Computed values

CuNd2O4(100) surface in I4/mmm, #139, d_slab = 3.9 Å
functional: DFT (PBEsol)
near-Fermi-level density of states (DOS, window half-width ≈ 0.2 eV): 1.766 states/eV per atom
spin polarization near the Fermi level: 97.14 %
max. atomic spin moment ms: 2.644 μB

ordered SnSi1.5Ge0.5C2(11-20) surface in R3m, #160, d_slab = 6.8 Å
functional: DFT (PBEsol)
near-Fermi-level density of states (DOS, window half-width ≈ 0.2 eV): 0.176 states/eV per atom